Compound & Symmetry & System & experiment & Method & Result \\
\hline
KTl₂MnCl₅ & P4/mmm, #123 & - & - & r2SCAN+rVV10 & calculated E_gap 3.28 eV \\
LaCo₄Ni & P6̄m2, #187 & - & - & PBE & crystal density 8.25 g/cm³; E_compound − E_competing phases 69 meV/atom; E_coh per atom 4.89 eV atom⁻¹; N(EF) 1.53 per eV per atom \\
NbPtSi & Pnma, #62 & - & - & r²SCAN & shear modulus G 90.1 GPa; Young's modulus 239 GPa \\
Th₄Ni₄Si₇ & Cmcm, #63 & - & - & r²SCAN & crystal density 8.48 g/cm³; E_compound − E_competing phases 28 meV/atom; E_coh per atom 5.85 eV atom⁻¹; N(EF) 0.47 per eV per atom \\
CaLa₂MgAl₂ & Amm2, #38 & - & - & r²SCAN & total magnetic moment per atom 0.07 Bohr magnetons per atom \\
Li₂PbO₃ & C2/c, #15 & - & - & r²SCAN & crystal density 6.86 g/cm³; E_compound − E_competing phases 8 meV/atom; E_coh per atom 3.97 eV atom⁻¹ \\
Li₂CoSiO₄ & I4̄, #82 & - & - & r2SCAN+U & formation energy -2.43 eV atom⁻¹ \\
Cs₂Li₄Te₃ & I4/mmm, #139 & - & - & G0W0 with spin-orbit coupling & calculated E_gap 3.75 eV \\
BaWON₂ & Amm2, #38 & - & - & r²SCAN & total magnetic moment per atom 0.00 Bohr magnetons per atom \\
TlCaBr₃ & Pnma, #62 & - & - & HSE06 & calculated E_gap 3.89 eV \\
V₂O₅ & Cc, #9 & spin polarization neglected & V2O5 (Pmmn): formation enthalpy -1552 kJ/mol (298 K) & r²SCAN & formation energy -2.43 eV atom⁻¹ \\
MnCoB & Pnma, #62 & - & - & r²SCAN & formation energy -0.32 eV atom⁻¹ \\
Y4CdS7 & Cm & - & - & r2SCANh & formation energy -2.15 eV atom⁻¹ \\
Re₂Os₂Pt & P6₃/mmc, #194 & - & - & r²SCAN & B0 379 GPa \\
LuScPtZn & P4/nmm & - & - & r2SCAN, at 300 K with vibrations & mean atomic volume at T = 300 K (r²SCAN, lattice vibrations included) 19.26 Å³/atom \\
K₃Ca₂H₇ & I4/mmm, #139 & - & - & r²SCAN & total magnetic moment per atom 0.00 Bohr magnetons per atom \\